Ca3Cr2Si3O12 garnet, temperature: 600 / Boltzmann equation in PET-OMat, on a structure that the potential relaxed and DFT didn't (remark: without scattering by spins) / lattice thermal conductivity along b at 600 K by the Boltzmann equation in a learned potential: 4.17 W/(m K) / lattice thermal conductivity along c at 600 K by the Boltzmann equation in a learned potential: 4.17 W/(m K)
HfTeS (P2/m), temperature: 600 / Boltzmann equation in PET-MAD, on a structure that the potential relaxed and DFT didn't (remark: without scattering by electrons; metallic, and in good metals electrons carry most of the heat; the lattice part leaves out scattering by electrons, so may be too high) / lattice thermal conductivity along b at 600 K by the Boltzmann equation in a learned potential: 3.37 W/(m K) / lattice thermal conductivity along c at 600 K by the Boltzmann equation in a learned potential: 2.29 W/(m K)